Calculated properties

Sc2O3 (space group R-3c) by DFT-PBE -> density 3.830 g/cm³, mean distance to the nearest neighbour 2.079 Å, lattice constant a 5.372 Å, lattice constant c 14.36 Å, mean distance from the Sc site to its 6 nearest neighbours 2.147 Å; vs measured: Sc2O3 (Ia-3): density = 3.86 g/cm³ (calculated theoretical (pore-free) density)